Simulation summary

Formula, Symmetry, System, Functional, Remark, Result, measured
ordered Sn₀.₇₅Ge₀.₂₅O₂, "Immm, #71", -, PBE, -, density 6.473 g cm⁻³; average nearest-neighbour interatomic distance 1.992 Å, -
InGa₄AlN₆, "P3m1, #156", -, r²SCAN, -, density 5.857 g cm⁻³; average nearest-neighbour interatomic distance 1.949 Å; a 3.229 Å; c lattice constant 15.85 Å; avg. NN distance at the N site (4 neighbors) 1.980 Å, -
RuGe, "P6₃/mmc, #194", starting from the NiAs-type structure, PBEsol, -, density 9.538 g cm⁻³; average nearest-neighbour interatomic distance 2.476 Å; a 3.410 Å; c lattice constant 6.007 Å; shortest interatomic distance involving Ru 2.476 Å, -
LuGaN2, P4/mmm, -, PBEsol, -, density 9.759 g cm⁻³; average nearest-neighbour interatomic distance 2.259 Å; a 3.204 Å; c lattice constant 4.519 Å; avg. NN distance at the Lu site (6 neighbors) 2.264 Å, -
AlB2-type VB₂, "P6/mmm, #191", -, PBEsol, -, density 5.242 g cm⁻³; average nearest-neighbour interatomic distance 1.907 Å; a 2.981 Å; c lattice constant 2.987 Å; avg. NN distance at the V site (12 neighbors) 2.279 Å, "density = 5.05 g/cm³, a = 2.998, c = 3.055 Å (C32 (AlB2 type))"
NaCl-type AgF, -, -, PBEsol, -, density 7.212 g cm⁻³; average nearest-neighbour interatomic distance 2.444 Å; a 4.889 Å; avg. NN distance at the F site (6 neighbors) 2.444 Å, "density = 7.076 g/cm³ (rock salt (B1)), a = 4.93 Å (NaCl type)"
ZrGe2SiO8, C2, C2 order with 50% unlike pairs, PBEsol, -, density 3.199 g cm⁻³; average nearest-neighbour interatomic distance 1.715 Å; a 16.50 Å; b 7.398 Å; c lattice constant 7.418 Å; conventional unit-cell parameter β 115.8 °, -
YTeCl, "P6₃mc, #186", -, PBE+D3(BJ), -, density 4.607 g cm⁻³; average nearest-neighbour interatomic distance 2.853 Å; a 4.234 Å; c lattice constant 11.70 Å; avg. NN distance at the Y site (6 neighbors) 2.887 Å, -
Fe₃Co₂Pt, "Cmmm, #65", -, PBE, -, density 10.69 g cm⁻³; average nearest-neighbour interatomic distance 2.493 Å; a 3.939 Å; b 11.66 Å; c lattice constant 3.253 Å; avg. NN distance at the Pt site (14 neighbors) 2.727 Å, -
tetragonal KNbO₃, -, -, PBE, -, density 4.453 g cm⁻³; average nearest-neighbour interatomic distance 2.099 Å; a 3.994 Å; c lattice constant 4.207 Å; shortest interatomic distance involving Nb 1.838 Å, "a = 3.997, c = 4.063 Å (tetragonal); KNbO3 (orthorhombic, Amm2): density = 4.621 g/cm³ (single crystal)"
Zr5Se6Te4, P3m1, -, rev-vdW-DF2, -, density 5.906 g cm⁻³; average nearest-neighbour interatomic distance 2.765 Å; a 3.822 Å; c lattice constant 32.01 Å; avg. NN distance at the Zr site (6 neighbors) 2.781 Å, -
rutile HfO₂, -, Imma symmetry before relaxation, r²SCAN, -, density 9.398 g cm⁻³; average nearest-neighbour interatomic distance 2.078 Å; a 4.816 Å; c lattice constant 3.206 Å; shortest interatomic distance involving Hf 2.078 Å, HfO2 (phase not stated): density = 10.108 g/cm³ (X-ray diffraction)
MgO, "P4/mmm, #123", -, rVV10, -, density 2.110 g cm⁻³; average nearest-neighbour interatomic distance 2.000 Å; a 2.828 Å; avg. NN distance at the Mg site (4 neighbors) 2.000 Å, "MgO (periclase, Fm-3m): density = 3.6 g/cm³ (298 K)"
Cu, -, -, PBE, doubtful, density 8.791 g cm⁻³, "density = 8.96 g/cm³ (fc cubic, 293 K)"
La₂CuSi, "P4/mmm, #123", -, PBE, -, density 6.153 g cm⁻³; average nearest-neighbour interatomic distance 3.184 Å; a 3.639 Å; c lattice constant 7.530 Å; avg. NN distance at the Si site (14 neighbors) 3.394 Å, -
NbPtSe2Te2, P3m1, -, rev-vdW-DF2, -, density 7.880 g cm⁻³; average nearest-neighbour interatomic distance 2.644 Å; a 3.740 Å; c lattice constant 12.20 Å; avg. NN distance at the Nb site (6 neighbors) 2.741 Å, -
ZrVO4, P-4m2, -, PBEsol, -, density 5.649 g cm⁻³; average nearest-neighbour interatomic distance 1.984 Å; a 3.456 Å; c lattice constant 5.072 Å; avg. NN distance at the V site (8 neighbors) 2.115 Å, -
SnSi₅, "P3m1, #156", -, PBE, -, density 3.155 g cm⁻³; average nearest-neighbour interatomic distance 2.400 Å; a 4.000 Å; c lattice constant 9.842 Å; avg. NN distance at the Sn site (4 neighbors) 2.549 Å, -
ordered Mg₀.₅Zn₀.₅O, "P3m1, #156", "P3m1 ordering, 33% unlike pairs", PBEsol, -, density 4.259 g cm⁻³; average nearest-neighbour interatomic distance 1.973 Å; a 3.265 Å; c lattice constant 15.42 Å, -
ordered Si₀.₅Ge₀.₅, "C2/c, #15", -, PBEsol, -, density 3.900 g cm⁻³; average nearest-neighbour interatomic distance 2.381 Å; a 7.858 Å; b 7.858 Å; c lattice constant 6.800 Å; conventional unit-cell parameter β 125.2 °, -
ordered SrZr₀.₅Ti₀.₅O₃, "I4/m, #87", -, PBEsol, -, density 5.351 g cm⁻³; average nearest-neighbour interatomic distance 2.100 Å; a 5.615 Å; c lattice constant 8.078 Å; shortest interatomic distance involving Ti 1.962 Å, -
NiRhAl₃, "P3m1, #156", -, PBEsol, -, density 5.585 g cm⁻³; average nearest-neighbour interatomic distance 2.473 Å; a 4.073 Å; c lattice constant 5.019 Å; avg. NN distance at the Rh site (11 neighbors) 2.596 Å, -
GeSi₃C, "C2/m, #12", -, PBE, -, density 3.437 g cm⁻³; average nearest-neighbour interatomic distance 2.060 Å; a 11.80 Å; b 3.553 Å; c lattice constant 8.906 Å; conventional unit-cell parameter β 119.0 °, -
ZrMg₂, "Fd3̄m, #227", -, PBEsol, -, density 3.599 g cm⁻³; average nearest-neighbour interatomic distance 2.999 Å; a 8.022 Å; avg. NN distance at the Zr site (16 neighbors) 3.363 Å, -
HfZrSnO6, P3m1, -, r²SCAN, -, density 8.229 g cm⁻³; average nearest-neighbour interatomic distance 2.185 Å; a 3.554 Å; c lattice constant 8.936 Å; avg. NN distance at the Sn site (8 neighbors) 2.199 Å, -
fluorite-type CrO₂, "Fm3̄m, #225", -, PBEsol, -, density 5.534 g cm⁻³; average nearest-neighbour interatomic distance 2.015 Å; a 4.654 Å; avg. NN distance at the Cr site (8 neighbors) 2.015 Å, CrO2 (P42/mnm): density = 4.9 g/cm³
ordered HfS₁.₇₅Se₀.₂₅, "R3m, #160", -, PBE, -, density 5.919 g cm⁻³; average nearest-neighbour interatomic distance 2.570 Å; a 7.415 Å; c lattice constant 17.98 Å; avg. NN distance at the Hf site (6 neighbors) 2.576 Å, -
SiC, "P3m1, #156", -, PBE, -, density 3.079 g cm⁻³; average nearest-neighbour interatomic distance 1.811 Å; a 2.742 Å; c lattice constant 9.961 Å; avg. NN distance at the C site (4 neighbors) 1.700 Å, "SiC (α, P63mc): density = 3.2 g/cm³ (ceramic, sintered)"
Pt₂AgNiSi₄, "Pm, #6", -, PBE, -, density 9.178 g cm⁻³; average nearest-neighbour interatomic distance 2.397 Å; a 5.522 Å; b 3.618 Å; c lattice constant 6.059 Å; conventional unit-cell parameter β 90.67 °, -
Zr₂AlN, "P6₃/mmc, #194", -, PBEsol, -, density 5.770 g cm⁻³; average nearest-neighbour interatomic distance 2.428 Å; a 3.222 Å; c lattice constant 14.31 Å; avg. NN distance at the Zr site (3 neighbors) 2.248 Å, -
Cu₅Ta₃, "P6̄m2, #187", -, PBE, -, density 11.88 g cm⁻³; average nearest-neighbour interatomic distance 2.491 Å; a 4.238 Å; c lattice constant 7.733 Å; mean radius of the first coordination shell around the tantalum site 2.719 Å, -
ordered Sr₀.₅Ca₀.₅NbO₃, "P4/mmm, #123", -, PBE, -, density 5.154 g cm⁻³; average nearest-neighbour interatomic distance 2.186 Å; a 5.711 Å; c lattice constant 4.045 Å; avg. NN distance at the Nb site (6 neighbors) 2.020 Å, -